Computed values

SrCO3 in Imm2; PBEsol; theoretical band gap: 4.54 eV
K2BiIO6 in Fm-3m; HSE06 (remark: doubtful: two programs disagree under PBEsol); theoretical band gap: 2.37 eV
CsHS in P21/m, on the lattice of RbHS; HSE06; theoretical band gap: 4.34 eV
Cu2Ga2Se3Te in C2, +3.6% shear strain between [100] and [010]; vdW-DF3-opt2 (remark: doubtful: the gap is so narrow that the bands may be crossed or inverted); theoretical band gap: 0.04 eV